First-principles data

optPBE-vdW gives a neutral Co interstitial in Co3 Mo1 Si5 (I4̄m2) (36-atom supercell) a near-Fermi-level density of states (DOS, window half-width ≈ 0.4 eV) of 0.272 states/eV per atom. HSEsol predicts that neutral interstitial B in Ru1 Y8 (P6̄2m) (27-atom supercell) has a near-Fermi-level density of states (DOS, window half-width ≈ 0.4 eV) of 0.922 states/eV per atom. DFT (PBEsol) predicts that Co12 Nb2 Ta1 W1 (P3m1) has a near-Fermi-level density of states (DOS, window half-width ≈ 0.4 eV) of 0.986 states/eV per atom. Experimentally, PtMn (P4/mmm) has an ordered moment of 4.3 μB (for Mn, neutron diffraction). DFT (PBEsol) gives CuAu-I-type PtMn (remark: not the ground state) a near-Fermi-level density of states (DOS, window half-width ≈ 0.4 eV) of 0.680 states/eV per atom, a spin polarization near EF of 2.42 % and a maximum local spin moment of 3.804 μB.